Computed values

Crystal, System, Method, Remark, in-plane polar displacement of cations relative to anions at the film centre (magnitude) [Å], "Magnitude of the cation off-centring relative to the anions, perpendicular to the surface, at the centre of the film [Å]"
"slab model of the tetragonal HfO2 (112) surface (P42/nmc, free-standing, 8 cation layers)", "indexed on a 3.6 × 3.6 × 5.2 Å cell, with 3 × (O replaced by 2 F) on each face per 36 Å² cell", r2SCAN+rVV10, not checked against measurements; it may have no barrier to the lower form; only metastable, 0.084, 0.016